Compound & Space group & System & Functional & Effective mass of electrons [mₑ] \\
\hline
Cs$_{2}$NaAuCl$_{6}$ & No. 139 & +2.4% biaxial strain parallel to (110) & PBE+D3(BJ) & 1.68 \\
Zn$_{2}$SnGeN$_{4}$ & No. 7 & -1.5% biaxial strain parallel to (010) & PBE+D3 & 0.12 \\